Calculations on wurtzite ZnO co-doped with Li (25% of cation sites) and Sc (25% of cation sites) (zero pressure, one Zn24Li12Sc12O48 SQS) with r2SCAN+rVV10 yield a mean Born effective charge of Zn, ⊥ c of 2.02 e, a mean Z*_zz of Zn (z ∥ c) of 2.18 e, a mean Born effective charge of Li, ⊥ c of 1.03 e, a mean Z*_zz of Li (z ∥ c) of 1.07 e, a mean Born effective charge of Sc, ⊥ c of 3.19 e and a mean Z*_zz of Sc (z ∥ c) of 3.60 e. Calculations on the gas-phase formation of H⁻ and C2H3F from the loosely held adduct CH2FCH2⁻ (parent molecule: 2-fluoroethyl radical) with ωB97M-V//ωB97X-D3(BJ) (remark: not checked against measurements) yield a dissociation energy D_0 of 2.40 eV. With r²SCAN, we obtain for Si vacancy at the C-core 30° basal Shockley partial in SiC [P63mc, #186] (4H polytype, Burgers vector 1/3⟨1-100⟩, line along ⟨11-20⟩, glide plane (0001), core structure: glide set, with its core atoms paired along the line, one defect per 12.3 Å of line) (remark: a neighbour fills the vacancy at the core or in the bulk) a distance of the lowest-energy site from the dislocation core centre, charge state 0 of 0.5 Å. Calculations on the reaction HfI2* + 2 Cl* → Hf vacancy + HfCl2I2(g) at a top Hf atom (originally bonded to 4 O and 3 Cl) on chlorinated m-HfO2(-111), Cl areal density 9.2 × 10¹⁴ cm⁻² (1.31 nm^2 surface supercell) with HSE06-D3(BJ)//r2SCAN+rVV10 (remark: not checked against measurements; includes the strain of a crowded layer; may include a rearrangement of the surface) yield an etch product desorption energy of 1.89 eV. Calculations on an isolated pair of neutral N and Ag atoms (lowest electronic state found, relative to the separate atoms) with scalar-relativistic CCSD(T) (remark: not checked against measurements) yield an E_int at R = 1 Å of 44.33 eV, an E_int at R = 1.1 Å of 27.18 eV, an E_int at R = 1.2 Å of 16.45 eV, an E_int at R = 1.3 Å of 9.634 eV, an E_int at R = 1.4 Å of 5.399 eV and an E_int at R = 1.5 Å of 2.739 eV. With r2SCAN-D4//ωB97X-D3(BJ), we obtain for the reactant complex of the gas-phase ligand exchange Ir(acac)(CO)2 + AlI3 → IrI(CO)2 + Al(acac)I2 (singlet; acac: acetylacetonate) (remark: not checked against measurements) an enthalpy relative to the separated reactants at 298 K of -80.1 kJ/mol. With harmonic transition-state theory on optB88-vdW//rev-vdW-DF2, we obtain for the reaction RuOF3* → RuF3* + O* on Ru(0001) (remark: the same calculation in rev-vdW-DF2 missed its lab check on barriers) a log10 of the forward rate coefficient in s⁻¹ at 200 °C of 8.9, a log10 of the forward rate coefficient in s⁻¹ at 300 °C of 9.6, a log10 of the forward rate coefficient in s⁻¹ at 400 °C of 10.1 and a log₁₀(k_−1/s⁻¹), reverse step, per site with θ = 1 for each reacting adsorbate, T = 300 °C of 2.9. With r2SCAN with HSE06 band edges, we obtain for the copper interstitial in hexagonal La2O3 [P-3m1, #164] (remark: a lower state may be missing) a 0–0 transition energy for hole capture starting from charge state -1 of 3.86 eV, a Franck-Condon shift d_FC for capture of a hole by a center of charge -1 of 1.08 eV, an average phonon energy ⟨ħω⟩ for hole trapping at a defect of charge -1 of 49 meV, a Huang–Rhys factor (lower bound) for hole capture in the -1 charge state of 22.0, a classical activation energy for non-radiative capture of a hole by the defect with charge -1 of 1.79 eV and a free-to-bound emission linewidth at 300 K (hole capture in charge state -1) of 0.63 eV.